Calculated properties

| crystal | space group | case | theory | E_surf [J m-2] |
|---|---|---|---|---|
| Pt2NiCu5 | R3m | (11-20) surface, 6.6 Å film | PET-OMat-S (machine-learned potential) | 1.8 |
| Ta2Mn(001) surface | I4/mmm, tetragonal | 9.7 Å thick film | MACE-MPA-0 (machine-learned potential) | 2.5 |